{"compound": "HCO adsorbed on Al/Ni-terminated NiAl(110)", "method": "r2SCAN+rVV10//rev-vdW-DF2", "remark": "the same calculation in rev-vdW-DF2 missed its lab check", "formation energy relative to CH4(g), H2O(g) and H2(g) [eV]": 1.78}
{"compound": "reaction 2 Rh(acac)(CO)2(g) + 5 Al(CH3)3(g) → Rh2Al5(s) + 2 CH3CCC(CH3)O(g) + 13/2 C2H2(g) + 6 CO(g) + 17 H2(g)", "system": "acac: acetylacetonate", "method": "RPBE//rev-vdW-DF2", "remark": "this method missed its lab check, putting depositions too far uphill", "ΔE_el for the reaction [eV]": 25.14, "ΔG at 200 °C with each gas at 1 bar [eV]": 7.07, "ΔG at 300 °C with each gas at 1 bar [eV]": 4.06, "ΔG at 400 °C with each gas at 1 bar [eV]": 1.02}
{"compound": "2H-MoTe2 (P63/mmc) with Ta on 12.5% of the Mo sites (1.6×10²¹ cm⁻³)", "system": "bulk layered crystal, periodic array of neutral dopants, at the undoped r2SCAN+rVV10 lattice, no spin-orbit coupling", "method": "TASK on r2SCAN+rVV10 geometries", "remark": "the same calculation in HSE06 missed its lab check; the band is ill-defined at some k-points; the mass is rough, as the band is strongly mixed; the sampled k-points may miss some valleys", "hole optical effective mass [m₀]": 1.38, "unscreened plasma frequency [eV]": 1.27}
{"compound": "W at the coincidence interface of Ru(0001) with β-Si3N4(0001)", "system": "one solute atom per 1.58 nm², matched at 25:3 surface cells, rotated by 30°, Si3N4 strained by 2.6% and 2.6%", "method": "PBEsol", "remark": "not checked against measurements; an idealized interface, with no sites tried inside the Si3N4", "minimum segregation energy over all sites, relative to a substitutional site in bulk Ru (negative if bound) [eV]": -0.52}
{"compound": "amorphous InGaZnO4 of low density (5.24 g/cm³)", "system": "96 O atoms, defect-free, quenched sample 8", "method": "r²SCAN", "remark": "not checked against measurements; a learned potential made the glass", "O 1s XPS binding energy shift from the all-O average (initial-state approximation, mean of the 3 sites bonded to 1 In and 3 Zn) [eV]": -0.02}
{"compound": "Mo5Si3", "space_group": "I4/mcm", "system": "stoichiometric crystal", "method": "RPBE + transition-state theory with r2SCAN vibrations", "remark": "the same calculation in r2SCAN missed its lab check on diffusion in compounds; a lower path may exist", "E_a of Si net-transport diffusivity (not tracer) at 300 °C, ∥ c [eV]": 2.17, "log10 D_Si (cm²/s) at 100 °C, ∥ c, net transport, not tracer": -31.6, "log10 D_Si (cm²/s) at 300 °C, ∥ c, net transport, not tracer": -21.5, "log10 D_Si (cm²/s) at 400 °C, ∥ c, net transport, not tracer": -18.6}
{"compound": "amorphous multicomponent oxide with In, Ga and Zn cations in a mole ratio of 10:1:1", "system": "O atom (bonded to 3 In and 1 Zn; 3.30 Å from the defect) at an O vacancy (charge 0; the missing O was bonded to 3 In; nearest metals In at 1.5 Å, In at 1.9 Å, In at 2.6 Å, In at 3.0 Å and In at 3.5 Å)", "method": "r²SCAN", "remark": "not checked against measurements; a learned potential made the glass; with the core hole its sign may differ", "O 1s XPS binding energy shift (initial-state approximation) referenced to the mean of all O sites in the defect-free film [eV]": 0.69, "initial-state contribution to the O 1s binding energy shift, referenced to the same atom with no defect present [eV]": 0.01}
{"compound": "gallium mononitride (GaN)", "space_group": "P63mc", "system": "slip by 1/3[-12-10] on the (10-10) plane, cut through the narrow interlayer gap, 0.92 Å wide", "method": "r²SCAN", "remark": "not checked against measurements", "γ_us (normal and lateral relaxation) [mJ/m²]": 2734, "fractional slip displacement at the energy maximum, with lateral as well as normal relaxation": 0.5}